{"compound": "Al2GaP2As(11-20)", "space_group": "P3m1, #156", "system": "5.9 Å film", "method": "DFT (PBEsol)", "mean NN distance [angstrom]": 2.358, "geometric slab thickness excluding atomic radii [angstrom]": 4.530, "shortest interatomic contact [angstrom]": 2.320}
{"compound": "CdPbSeTe(11-20)", "space_group": "P3m1, #156", "system": "6.9 Å film", "method": "DFT (PBEsol)", "mean NN distance [angstrom]": 2.703, "geometric slab thickness excluding atomic radii [angstrom]": 4.867, "shortest interatomic contact [angstrom]": 2.582}